| Compound | Case | Theory | Remark | Electronic contribution to the mean static polarizability [Å³] |
|---|---|---|---|---|
| gaseous Hf(MeCp)2(OMe) | name: methoxobis(methylcyclopentadienyl)hafnium | ωB97M-V without VV10//ωB97X-D3(BJ) | not checked against measurements | 27.4 |
| gaseous AlH3(NMe3) | name: trihydrido(trimethylamine)aluminium | ωB97M-V without VV10//ωB97X-D3(BJ) | not checked against measurements | 11.9 |
| gaseous AsI2 | name: arsenic diiodide | ωB97M-V without VV10//ωB97X-D3(BJ) | not checked against measurements | 15.6 |
| gaseous GaMe(OH) | name: hydroxo(methyl)gallium | ωB97M-V without VV10//ωB97X-D3(BJ) | not checked against measurements | 8.19 |
| gaseous V(NMe2) | name: (dimethylamido)vanadium | ωB97M-V without VV10//ωB97X-D3(BJ) | not checked against measurements | 18.0 |
| gaseous Mo(acac)2 | name: bis(acetylacetonato)molybdenum | ωB97M-V without VV10//ωB97X-D3(BJ) | not checked against measurements | 28.0 |
| gaseous Cu(PMe3) | name: (trimethylphosphine)copper | ωB97M-V without VV10//ωB97X-D3(BJ) | not checked against measurements | 19.3 |
| gaseous SeOCl2 | name: dichlorooxoselenium | ωB97M-V without VV10//ωB97X-D3(BJ) | not checked against measurements | 9.43 |
| gaseous MoHCl2 | name: dichlorohydridomolybdenum | ωB97M-V without VV10//ωB97X-D3(BJ) | not checked against measurements | 10.8 |
| gaseous ZnCl2(PMe3) | name: dichloro(trimethylphosphine)zinc | ωB97M-V without VV10//ωB97X-D3(BJ) | not checked against measurements | 17.5 |
| gaseous C2F | name: fluoroethynyl radical | ωB97M-V without VV10//ωB97X-D3(BJ) | not checked against measurements | 4.47 |
| gaseous GeMe3(SMe) | name: (methanethiolato)trimethylgermane | ωB97M-V without VV10//ωB97X-D3(BJ) | not checked against measurements | 15.5 |
| gaseous TaFCl3 | name: trichlorofluorotantalum | ωB97M-V without VV10//ωB97X-D3(BJ) | not checked against measurements | 12.4 |
| gaseous Pd(OH) | name: hydroxopalladium | ωB97M-V without VV10//ωB97X-D3(BJ) | not checked against measurements | 5.06 |
| gaseous InCl3(NMe3) | name: trichloro(trimethylamine)indium | ωB97M-V without VV10//ωB97X-D3(BJ) | not checked against measurements | 18.2 |
| gaseous W(C6H6)(CO)3 | name: (benzene)tricarbonyltungsten | ωB97M-V without VV10//ωB97X-D3(BJ) | not checked against measurements | 23.0 |
| gaseous HfF4(PH3) | name: tetrafluoro(phosphine)hafnium | ωB97M-V without VV10//ωB97X-D3(BJ) | not checked against measurements | 9.40 |
| gaseous Nb(NEt2)2 | name: bis(diethylamido)niobium | ωB97M-V without VV10//ωB97X-D3(BJ) | not checked against measurements | 26.8 |
| gaseous Ni(dmap)2 | name: bis(1-dimethylamino-2-propoxo)nickel | ωB97M-V without VV10//ωB97X-D3(BJ) | not checked against measurements | 25.8 |
| gaseous Ru(allyl)2 | name: bis(allyl)ruthenium | ωB97M-V without VV10//ωB97X-D3(BJ) | not checked against measurements; a ground state's spin is unsure | 16.3 |
| gaseous ReS2 | name: rhenium disulfide | ωB97M-V without VV10//ωB97X-D3(BJ) | not checked against measurements | 13.2 |
| gaseous GaHBr | name: bromohydridogallium | ωB97M-V without VV10//ωB97X-D3(BJ) | not checked against measurements | 8.60 |
| gaseous nacnac | name: the neutral radical of the N,N'-dimethyl-2,4-pentanediiminato ligand | ωB97M-V without VV10//ωB97X-D3(BJ) | not checked against measurements | 17.1 |
| gaseous Zn(EtCp)2 | name: bis(ethylcyclopentadienyl)zinc | ωB97M-V without VV10//ωB97X-D3(BJ) | not checked against measurements | 26.8 |
| gaseous Mo(allyl)(CO)2 | name: (allyl)dicarbonylmolybdenum | ωB97M-V without VV10//ωB97X-D3(BJ) | not checked against measurements; a ground state's spin is unsure | 16.8 |
| gaseous Ta(SiMe3)F4 | name: tetrafluoro(trimethylsilyl)tantalum | ωB97M-V without VV10//ωB97X-D3(BJ) | not checked against measurements | 16.3 |
| gaseous ReI | name: rhenium monoiodide | ωB97M-V without VV10//ωB97X-D3(BJ) | not checked against measurements; a ground state's spin is unsure | 13.0 |
| gaseous Mo(C6H6)2 | name: bis(benzene)molybdenum | ωB97M-V without VV10//ωB97X-D3(BJ) | not checked against measurements | 24.9 |
| gaseous PH(SiH3) | name: hydrido(silyl)phosphorus | ωB97M-V without VV10//ωB97X-D3(BJ) | not checked against measurements | 8.68 |
| gaseous GeH | name: germylidyne radical | ωB97M-V without VV10//ωB97X-D3(BJ) | not checked against measurements | 6.50 |
| gaseous IrO2(OH)2 | name: dihydroxodioxoiridium | ωB97M-V without VV10//ωB97X-D3(BJ) | not checked against measurements | 8.22 |
| gaseous Nb(NtBu)(NEt2)3 | name: (tert-butylimido)tris(diethylamido)niobium (TBTDEN) | ωB97M-V without VV10//ωB97X-D3(BJ) | not checked against measurements | 41.8 |